Within GGA-PBEsol, Np2Se5 [P42/nmc] (remark: doubtful: the k-mesh, or the interpolation on it, may be too coarse) is found to have a largest atomic spin magnetic moment of 3.197 μB. PbHg3TeSe3 [Cm] was studied in r²SCAN, where its average electron effective mass equals 0.19 m_e. CuCAsS [No. 160] was studied in mBEEF, where its enthalpy of formation equals 0.68 eV per atom. ordered Ca₂Cu₄Sn₀.₅Ge₀.₅As₃ [No. 121] was studied in PET-OMAD-S (machine-learned potential), where its V/N equals 17.5 Å3/atom. C13H9BrN2O2Te [P21/c] was studied in rVV10, where its V/N equals 11.0 Å3/atom. Nb6FeRh [Pm-3] was studied in PET-OMat-S (machine-learned potential), where its V/N equals 17.0 Å3/atom. Within HSE, Lu₂AsTe [No. 194] is found to have an enthalpy of formation of -1.60 eV per atom. Within HSE, Cu₂Pt [No. 164] is found to have a DOS within ~0.2 eV of EF of 0.250 states/eV per atom and a ⟨vF⟩ of 11.40 10⁵ m/s.